With rVV10, we obtain for trigonal TaMoS2Te2 (space group P3m1) a formation enthalpy of -0.6 eV per atom. Calculations on A15 V3Sb with GGA-PBEsol (remark: doubtful: it includes the strain energy of another functional's geometry) yield a formation enthalpy of -0.3 eV per atom. Calculations on W2SSe2Te (space group P3m1) (P3m1 order with 5% unlike pairs) with LDA (remark: doubtful: it includes the strain energy of another functional's geometry) yield a formation enthalpy of -0.6 eV per atom. With GGA-PBEsol, we obtain for tetragonal VWN (space group P4/nmm) a formation enthalpy of -0.5 eV per atom.